Calculated properties

When an O atom (bonded to 3 In; to 4 In without the defect; 3.52 Å from the defect) at interstitial H (charge -1; as H on metal; nearest metals In at 1.9 Å, In at 2.0 Å, Ga at 3.0 Å, In at 3.1 Å and In at 3.4 Å) in amorphous In-Ga mixed oxide with a molar In-to-Ga ratio of 3:1 is calculated with LAK on r²SCAN geometries (remark: such values missed their lab check; a learned potential made the glass; usually not the lowest form at this charge; includes a lasting rearrangement of the glass), the ¹⁷O QCC (C_Q) is -3.26 MHz. When F⁻-induced Si–O bond scission in the SiO₂ model cluster SiF₃-OSi(OH)₃ in water (plus 3 explicit H2O, etchant conc. 1 M, proceeding associatively) is calculated with LC-ωPBE-D3(BJ)/SMD//B3LYP-D4 (remark: this method missed its lab check), the ΔG(separated reactants → reactant complex) at 25 °C is 21.6 kJ/mol, the ΔG of the first intermediate (adduct) vs. separated reactants at 25 °C is -35.9 kJ/mol, the relative free energy of TS2 at 25 °C (Si-O bond formation, separated reactants taken as zero) is -5.7 kJ/mol, the Gibbs free energy change from the separated reactants to the second intermediate, an adduct, at 25 °C is -26.0 kJ/mol, the Gibbs energy ΔG of transition state 3 (involving 3 hydrogen transfers) at 25 °C referenced to the reactants at infinite separation is 2.0 kJ/mol and the G(INT3, adduct) − G(separated reactants) at 25 °C is -7.2 kJ/mol. We ran HSE06 on r²SCAN geometries on the O atom (of those within 4 Å) whose 1s level changes most at interstitial H (charge -1) in underdense amorphous InGaZnO₄ of density 5.24 g/cm³ (remark: such values missed their lab check; a learned potential made the glass; some sites aren't minima in HSE06; some sites include a lasting rearrangement of the glass; most sites probably have a lower form) and found that its mean abs(C_Q) of ¹⁷O over 32 sites is 4.14 MHz, its minimum magnitude of the ¹⁷O quadrupolar coupling constant C_Q over 32 sites is 1.40 MHz, its maximum absolute nuclear quadrupole coupling constant C_Q of oxygen-17 among 32 sites is 5.86 MHz, its spread (1 s.d.) in the absolute value of the nuclear quadrupole coupling constant C_Q of ¹⁷O among 32 sites is 1.11 MHz, its unsigned ¹⁷O QCC (C_Q), avg. of the 4 O(2 Ga, 1 Zn) sites is 5.16 MHz and its unsigned ¹⁷O QCC (C_Q), avg. of the 4 O(1 Ga, 2 Zn) sites is 4.14 MHz. When RbIn₄ (I4/mmm) (structure optimized with r2SCAN) is calculated with PBEsol, the (ρ₀λ)_a, constant mean free path is 16.9 ×10⁻¹⁶ Ω m², the ρ₀λ product along c (constant mean free path approximation) is 38.0 ×10⁻¹⁶ Ω m² and the ρλ product (constant mean free path, from the direction-averaged conductivity) is 20.7 ×10⁻¹⁶ Ω m². We ran optB88-vdW//rev-vdW-DF2 on *CH₂CHCH₂ → *CH₂CHCH + *H over Ir(211) (remark: not checked against measurements) and found that its reaction energy at infinite separation of the adsorbed species is -0.02 eV. When gaseous MoCl(OMe)⁺ (quartet, cation of: chloro(methoxo)molybdenum) is calculated with ωB97X-D3(BJ), the Mo–Cl distance is 2.189 Å, the Mo–O distance is 1.765 Å and the ∠Cl–Mo–O is 141 degrees. We ran r²SCAN+rVV10//rev-vdW-DF2 on the reaction Mo((CH3)3CN)2(N(CH3)2)2* → Mo(CH3C(CH2)(CH3)N)((CH3)3CN)(N(CH3)2)2* + H* on Mo(110) precovered with 9.1 O per nm² (1.75 nm² cell) (remark: the same calculation in rev-vdW-DF2 missed its lab check on clean surfaces' barriers; the layer rearranges into a higher form than its reference, and a lower one may exist) and found that its intrinsic activation energy of the surface step, from the adsorbed reactant is 1.36 eV. We ran scalar-relativistic Hartree-Fock on an isolated pair of neutral Ne and Mg atoms (lowest electronic state found, relative to the separate atoms) (remark: not checked against measurements) and found that its interatomic potential energy U(r) at r = 0.35 Å is 843.3 eV, its interatomic potential energy U(r) at r = 0.4 Å is 595.7 eV, its interatomic potential energy U(r) at r = 0.45 Å is 433.5 eV, its interatomic potential energy U(r) at r = 0.5 Å is 325.2 eV, its interatomic potential energy U(r) at r = 0.6 Å is 200.7 eV and its interatomic potential energy U(r) at r = 0.7 Å is 139.4 eV. When gaseous Si(iPr)4 is calculated with PBE0-D3(BJ), the electric dipole moment is 0.00 D, the HOMO energy, E_HOMO is -7.25 eV, the calculated E_gap (HOMO-LUMO) is 7.01 eV, the zero-point energy (ZPE) is 989.5 kJ/mol, the standard entropy S° at 298 K is 564 J/(mol K) and the strongest IR band position (harmonic) is 3030 1/cm. We ran LC-ωPBE-D3(BJ)/SMD//B3LYP-D4 with no outer waters and a literature proton hydration energy on the loss of H⁺ from the neutral complex [TaF₃(OH)₂(H₂O)] to give [TaOF₃(OH)(H₂O)]⁻ in water (remark: the same calculation in ωB97M-V/SMD missed its lab check; the method's mean absolute error on like measurements is 4.1 log units) and found that its pKa value at 25 °C is 1.2. When an O atom (neighbours In at 2.11 Å (which has 5 O), In at 2.14 Å (6 O), In at 2.18 Å (5 O); 2.56 Å from the defect) at an O vacancy (charge +2; the missing O was bonded to 1 In, 2 Ga and 1 Zn; nearest metals In at 2.2 Å, Ga at 2.2 Å, Ga at 2.4 Å, Zn at 3.1 Å and Ga at 3.2 Å) in amorphous In-Ga-Zn oxide (In:Ga:Zn = 4:2:3) is calculated with r²SCAN with a full core hole (remark: such values missed their lab check; a learned potential made the glass; the structure isn't a minimum in HSE06), the ΔE_onset (O K-edge XAS, relative to the same atom without the defect) is -0.15 eV and the shift of the intensity-weighted mean energy of the O K-edge absorption vs. the same atom with the defect absent is -0.10 eV. We ran ωB97M-V//ωB97X-D3(BJ) on the gas-phase ion-pair formation e⁻ + Fe(CO)4(SMe2) → Fe(CO)3(SMe2)⁻ + CO⁺ + e⁻ (remark: not checked against measurements; the double hybrid and the other functionals disagree) and found that its reaction threshold energy from thermochemistry at 0 K is 14.32 eV. When a carbon dangling bond back-bonded to three silicon atoms near the interface of SiO₂ on the polar basal faces of 4H-SiC (model #3) (0.8 Å into the 4H-SiC from interface 2, the C face, (000-1), of 4H-SiC against SiO2, total charge 0, reaction: C• + H2 → C-H + H) is calculated with HSE06 (remark: one path at one site in one model; this method missed its lab check), the energy of the reaction-path starting point relative to the neutral dangling bond and H₂ at infinite separation is 0.85 eV, the transition-state energy relative to the isolated neutral dangling bond and gas-phase H₂ is 0.90 eV, the final-state energy relative to the isolated neutral dangling bond and gas-phase H₂ is 0.65 eV and the total-energy change from separated reactants to separated products is 0.16 eV. We ran PBE0-D3(BJ)//ωB97X-D3(BJ) on the gas-phase dissociation Pb(OH)3 → Pb(OH)2 + OH (remark: not checked against measurements) and found that its bond strength (BDE, 0 K) is 0.94 eV. We ran r²SCAN on cobalt replacing germanium at the Shockley partial of 90° character in germanium (Fd-3m) (Burgers vector 1/6⟨112⟩, line along ⟨110⟩, glide plane (111), core structure: glide set, with the double-period reconstruction, one defect per 16.1 Å of line) and found that its dNN(Co), bulk, q = -2 is 2.32 Å, its Lowdin charge of Co, bulk defect in charge state -2 is 0.74 e and its Hirshfeld magnetic moment of Co in the bulk in charge state -2 is 1.98 Bohr magnetons. We ran harmonic transition-state theory on rev-vdW-DF2 on the reaction SiFI* → SiF* + I* on Si-terminated hexagonal MoSi2(10-11) (remark: this method missed its lab check on barriers; the surface itself rearranges) and found that its lg(k_fwd/s⁻¹) at 200 °C is 8.8, its lg(k_fwd/s⁻¹) at 300 °C is 9.5, its lg(k_fwd/s⁻¹) at 400 °C is 10.0 and its base-10 logarithm of the per-site reverse rate constant in s⁻¹ at 300 °C and unit coverages is 5.1. We ran r²SCAN-D4//ωB97X-D3(BJ) on the homogeneous gas reaction WO₂Cl₂ + CH₃ → WO₂Cl + CH₃Cl (abstraction route) (remark: the same calculation in ωB97M-V missed its lab check on activation energies; the saddle lies below the separated products; strong spin-orbit coupling is left out) and found that its Δ‡H at 298 K (doublet PES, referenced to separated reactants) is 50.6 kJ/mol. We ran RPBE//rev-vdW-DF2 on cyclo[C(CH2CH3)(Si)CHCHCHCH] adsorbed on Ni/Si-terminated NiSi(111) (remark: the same calculation in rev-vdW-DF2 missed its lab check) and found that its formation energy taking CH₄(g), SiH₄(g) and H₂(g) as reference states is 7.69 eV. We ran r²SCAN-D4/SMD//B3LYP-D4 on the aqueous cleavage of the Sb-O bond of Sb(OH)2-OSb(OH)2 (a cluster model of the native oxide of a III-V compound of Sb) by acid hydrolysis with H3O⁺ (plus 3 explicit H2O, etchant conc. 1 M, proceeding associatively) (remark: this method missed its lab check; probably too high, as the hydronium must stay beside the bond) and found that its ΔG(separated reactants → reactant complex) at 25 °C is 8.9 kJ/mol, its ΔG of the first intermediate (adduct) vs. separated reactants at 25 °C is 4.0 kJ/mol, its relative free energy of the second transition structure (H transfer) at 25 °C, with the sum of the isolated reactants set to zero is 13.6 kJ/mol, its Gibbs free energy change from the separated reactants to the second intermediate, an adduct, at 25 °C is 14.0 kJ/mol, its Gibbs free energy change at 25 °C from the isolated reactants to the third transition state (transfer of hydrogen) is 5.1 kJ/mol and its G(INT3, adduct) − G(separated reactants) at 25 °C is 3.9 kJ/mol. When the first transition state in the aqueous cleavage of the Si-N bond of SiF3-N(SiH3)2 (a cluster model of silicon nitride) by HF with H3PO4 (3 further explicit waters, etchant at 1 mol/L, its parts already together, associative path; at this point: Si-F forms and H transfer) is calculated with B3LYP-D4/C-PCM, the Si–N distance to the leaving group is 1.689 Å, the imaginary-mode frequency νi (magnitude) is 186 1/cm, the forming Si–F bond distance is 2.258 Å and the angle between the forming bond and the leaving-group bond is 84 degrees. When the reaction H* + H* → H2(g) (recombinative desorption) at the two atoms of one dimer (Ge-H and Ge-H) on H-covered Si₀.₇₅Ge₀.₂₅(001)-2×1, coherently strained to Si (−1.0% in-plane strain) (lateral cell area of 2.36 nm²) is calculated with ωB97M-V//r²SCAN+rVV10 (remark: not checked against measurements; one random arrangement of the alloy), the energy of reaction to the separated products is 1.65 eV, the surface reaction energy excluding product desorption is 1.56 eV and the energy cost of desorbing the gaseous product from the surface is 0.09 eV. When a neutral Mo vacancy in Mo2C (Pbcn) is calculated with RPBE on r²SCAN geometries (remark: not checked against measurements), the E_f (bulk Mo reference) is 2.46 eV. When substitutional gadolinium at the Hf site in the 180° polarization domain wall lying on (100) in Pca2_1 Hf₀.₅Zr₀.₅O₂ (domains sharing one tetragonal pattern with their polar layers in register, cation types alternating plane by plane along c, charge -1, defect site (0, 0, 0) of the paraelectric parent cell, wall coverage of one defect per 51 Å²) is calculated with r²SCAN on r²SCAN+rVV10 geometries (remark: not checked against measurements; the two domains differ here, though by symmetry they shouldn't; the fixed cell favours places midway through a step; uncorrected for its images' field, which can attract the wall), the defect binding energy at the domain wall, where positive values favor binding is -0.014 eV. We ran scalar-relativistic r²SCAN on an isolated pair of neutral Sc and Hf atoms (lowest electronic state found) and found that its HOMO level at 1.3 Å separation is -2.80 eV, its HOMO level at 1.4 Å separation is -2.66 eV, its HOMO level at 1.5 Å separation is -2.70 eV, its HOMO level at 1.6 Å separation is -2.54 eV, its HOMO level at 1.8 Å separation is -2.67 eV and its HOMO level at 2 Å separation is -2.86 eV.